{"compound": "amorphous In-Ga-Zn oxide (In:Ga:Zn = 2:2:1)", "system": "O atom (bonded to 1 In, 1 Ga and 2 Zn at 1.84 to 2.27 Å), defect-free, quenched sample 4", "method": "LAK on r2SCAN geometries", "remark": "such values missed their lab check; a learned potential made the glass", "¹⁷O quadrupolar coupling constant C_Q [MHz]": 1.98}
{"compound": "vacuum-separated ZrO2 (101) slab containing 3 cation planes and constructed from the tetragonal structure (space group P42/nmc)", "system": "reference cell for hkl: 3.6 × 3.6 × 5.2 Å, adsorbate loading per face: 4 H2O per 45 Å²", "method": "HSE06 on r2SCAN+rVV10 geometries", "remark": "not checked against measurements; sensitive to the arrangement of H; the k-mesh can miss a band edge", "VBM depth below the mean vacuum level of the two faces [eV]": 6.67, "average electron affinity (EA) of the top and bottom surfaces [eV]": 1.00, "theoretical energy gap (counting any surface states) [eV]": 5.67}
{"compound": "dissociation step O2(a) → 2 O(a) over Ru(0001) with an acac surface density of 1.9 nm⁻²", "system": "1.59 nm² cell, acac: acetylacetonate", "method": "RPBE//rev-vdW-DF2", "remark": "no saddle, as the path falls straight to the products", "E_max(proposed path) − E(separately adsorbed products) [eV]": 3.14}
{"compound": "clean Mo(110)", "system": "reaction [C4H9S]* + InMe3 → Me* + [C4H9S]InMe2* (InMe3 = trimethylindium) at a full inhibitor layer of butanethiol (bound by BuSH → C4H9S* + ½ H2; 5.9 per nm²), less one molecule per cell,, lateral cell area 1.54 nm², under 10 Pa of gas", "method": "transition-state theory on optB88-vdW//r2SCAN+rVV10", "remark": "not checked against measurements; from a constrained structure, not a true saddle; with estimated vibrations", "log10 of the rate constant from the adsorbed state in s⁻¹ at 250 °C": 9.3}
{"compound": "tetragonal B2GeMg2Rh5", "space_group": "No. 127", "system": "DFT-r2SCAN optimised crystal structure", "method": "LAK + Boltzmann transport with a constant mean free path", "remark": "not checked against measurements", "Δρ⊥/ρ0 (orbital, averaged over three axes, Bλ = 100 T·nm) [%]": 4.6, "Δρ⊥/ρ0 (orbital, averaged over three axes, Bλ = 1000 T·nm) [%]": 91, "orbital LMR at B × MFP = 100 T nm (mean of three axes) [%]": 2.2, "orbital LMR at B × MFP = 1000 T nm (mean of three axes) [%]": 41}
{"compound": "gas-phase dissociative electron attachment e⁻ + c-C3F6O → C3F5O⁻ (SMILES FC(F)(F)[C]1OC1(F)F) + F", "system": "parent molecule: hexafluoropropylene oxide", "method": "CCSD(T)//ωB97X-D3(BJ)", "remark": "not checked against measurements", "minimum energy thermochemically required for the reaction at 0 K [eV]": 2.37}
{"compound": "the gas-phase dissociation AsFBr2⁻ → AsBr2⁻ + F", "method": "ωB97M-V//ωB97X-D3(BJ)", "remark": "not checked against measurements; a ground state's spin is unsure", "ΔE_diss(0 K) [eV]": 4.35}
{"compound": "amorphous SiO2 between Ru(0001) electrodes with 1.1 more O per nm²", "system": "O atom (bonded to 1 Si at 1.61 Å and 1 Ru at 1.99 Å with an angle of 121°; 2.0 Å into the amorphous SiO2 from the electrode's outer plane) in a stack", "method": "LAK ΔSCF on r2SCAN geometries", "remark": "atoms' shifts narrowly missed their lab check; one small model of the interface; the oxide's binding energies are probably too high", "oxygen 1s photoelectron binding energy Eb below the Fermi level, calibrated to one experimental reference line [eV]": 529.53}